Computed values

Ca₄Pd₃ intermetallic in #12 / DFT-r2SCAN / Ca 3d PDOS at EF (states/eV/Ca atom) 0.39 / Pd 4d PDOS at EF (states/eV/Pd atom) 0.11
Mg₁₅Sb (magnesium antimonide) in #187 / DFT-r2SCAN / Sb 5s PDOS at EF (states/eV/Sb atom) 0.014 / Sb 5p PDOS at EF (states/eV/Sb atom) 0.37
MgNi₂O₄ (magnesium nickel oxide) in #57 / r2SCAN+U / Ni 3d PDOS at EF (states/eV/Ni atom) 0.015 / O 2p PDOS at EF (states/eV/O atom) 0.016
PbCl₃F₄ in #2 / r2SCAN+rVV10 / Pb 6s PDOS at EF (states/eV/Pb atom) 0.10 / Pb 6p PDOS at EF (states/eV/Pb atom) 0.004 / Cl 3p PDOS at EF (states/eV/Cl atom) 0.43 / F 2p PDOS at EF (states/eV/F atom) 0.027
CaRh₆In₅ intermetallic in #65 / DFT-r2SCAN / Ca 3d PDOS at EF (states/eV/Ca atom) 0.10 / Rh 4d PDOS at EF (states/eV/Rh atom) 0.26 / In 5s PDOS at EF (states/eV/In atom) 0.012 / In 5p PDOS at EF (states/eV/In atom) 0.14
Zr₅Ru₄Pd intermetallic in #123 / DFT-r2SCAN / Zr 4d PDOS at EF (states/eV/Zr atom) 0.55 / Ru 4d PDOS at EF (states/eV/Ru atom) 0.30 / Pd 4d PDOS at EF (states/eV/Pd atom) 0.40
Zr₃Ni₈Pt intermetallic in #160 / DFT-r2SCAN / Zr 4d PDOS at EF (states/eV/Zr atom) 0.54 / Ni 3d PDOS at EF (states/eV/Ni atom) 0.64 / Pt 5d PDOS at EF (states/eV/Pt atom) 0.17
ScRuRhAl intermetallic in #47 / DFT-r2SCAN / Sc 3d PDOS at EF (states/eV/Sc atom) 0.22 / Ru 4d PDOS at EF (states/eV/Ru atom) 0.43 / Rh 4d PDOS at EF (states/eV/Rh atom) 0.37 / Al 3p PDOS at EF (states/eV/Al atom) 0.25
CePd₂Sn₄ intermetallic in #63 / DFT-r2SCAN / Ce 5d PDOS at EF (states/eV/Ce atom) 0.69 / Ce 4f PDOS at EF (states/eV/Ce atom) 0.38 / Pd 4d PDOS at EF (states/eV/Pd atom) 0.19 / Sn 5s PDOS at EF (states/eV/Sn atom) 0.052 / Sn 5p PDOS at EF (states/eV/Sn atom) 0.29
BaMgAu₄Sn₂ intermetallic in #166 / DFT-r2SCAN / Ba 5d PDOS at EF (states/eV/Ba atom) 0.53 / Au 5d PDOS at EF (states/eV/Au atom) 0.068 / Sn 5s PDOS at EF (states/eV/Sn atom) 0.054 / Sn 5p PDOS at EF (states/eV/Sn atom) 0.47
Ti₆FeZn intermetallic in #139 / DFT-r2SCAN / Ti 3d PDOS at EF (states/eV/Ti atom) 1.04 / Fe 3d PDOS at EF (states/eV/Fe atom) 0.57 / Zn 3d PDOS at EF (states/eV/Zn atom) 0.013
FeAuSn₂ intermetallic in #164 / DFT-r2SCAN / Fe 3d PDOS at EF (states/eV/Fe atom) 0.66 / Au 5d PDOS at EF (states/eV/Au atom) 0.095 / Sn 5s PDOS at EF (states/eV/Sn atom) 0.049 / Sn 5p PDOS at EF (states/eV/Sn atom) 0.32
La₂CdSi₂ (lanthanum cadmium silicide) in #127 / DFT-r2SCAN / La 5d PDOS at EF (states/eV/La atom) 0.69 / La 4f PDOS at EF (states/eV/La atom) 0.049 / Cd 4d PDOS at EF (states/eV/Cd atom) 0.013 / Si 3p PDOS at EF (states/eV/Si atom) 0.16
SrAu₂Zn₃ intermetallic in #12 / DFT-r2SCAN / Sr 4d PDOS at EF (states/eV/Sr atom) 0.46 / Au 5d PDOS at EF (states/eV/Au atom) 0.050 / Zn 3d PDOS at EF (states/eV/Zn atom) 0.005
YMg2Sb2 in P-3m1 / r2SCAN+rVV10 / Y 4d PDOS at EF (states/eV/Y atom) 1.18 / Sb 5s PDOS at EF (states/eV/Sb atom) 0.012 / Sb 5p PDOS at EF (states/eV/Sb atom) 0.074
SrAl2Si2 in P-3m1 / DFT-r2SCAN / Sr 4d PDOS at EF (states/eV/Sr atom) 0.079 / Al 3p PDOS at EF (states/eV/Al atom) 0.032 / Si 3p PDOS at EF (states/eV/Si atom) 0.086
Ca₂NiPt₂ intermetallic in #71 / DFT-r2SCAN / Ca 3d PDOS at EF (states/eV/Ca atom) 0.15 / Ni 3d PDOS at EF (states/eV/Ni atom) 0.74 / Pt 5d PDOS at EF (states/eV/Pt atom) 0.23
Ni3ZrS3 in R-3 / DFT-r2SCAN / Ni 3d PDOS at EF (states/eV/Ni atom) 0.34 / Zr 4d PDOS at EF (states/eV/Zr atom) 0.16 / S 3p PDOS at EF (states/eV/S atom) 0.12
Ti4TaZn3 in P4/mmm / DFT-r2SCAN / Ti 3d PDOS at EF (states/eV/Ti atom) 0.79 / Ta 5d PDOS at EF (states/eV/Ta atom) 0.56 / Zn 3d PDOS at EF (states/eV/Zn atom) 0.009
LaNiAuGa₂ intermetallic in #129 / DFT-r2SCAN / La 5d PDOS at EF (states/eV/La atom) 0.87 / La 4f PDOS at EF (states/eV/La atom) 0.077 / Ni 3d PDOS at EF (states/eV/Ni atom) 0.51 / Au 5d PDOS at EF (states/eV/Au atom) 0.13 / Ga 4s PDOS at EF (states/eV/Ga atom) 0.032 / Ga 4p PDOS at EF (states/eV/Ga atom) 0.59
La8SnBi4Te3 in R-3m / r2SCAN+rVV10 / La 5d PDOS at EF (states/eV/La atom) 0.46 / La 4f PDOS at EF (states/eV/La atom) 0.079 / Sn 5s PDOS at EF (states/eV/Sn atom) 0.002 / Sn 5p PDOS at EF (states/eV/Sn atom) 0.17 / Bi 6s PDOS at EF (states/eV/Bi atom) 0.001 / Bi 6p PDOS at EF (states/eV/Bi atom) 0.083
Ni₃AuAl₂ intermetallic in #123 / DFT-r2SCAN / Ni 3d PDOS at EF (states/eV/Ni atom) 0.59 / Au 5d PDOS at EF (states/eV/Au atom) 0.11 / Al 3p PDOS at EF (states/eV/Al atom) 0.27
HfZr5 in P-62m / DFT-r2SCAN / Hf 5d PDOS at EF (states/eV/Hf atom) 0.59 / Zr 4d PDOS at EF (states/eV/Zr atom) 0.68
Ni₂RuIr intermetallic in #119 / DFT-r2SCAN / Ni 3d PDOS at EF (states/eV/Ni atom) 0.79 / Ru 4d PDOS at EF (states/eV/Ru atom) 1.02 / Ir 5d PDOS at EF (states/eV/Ir atom) 0.71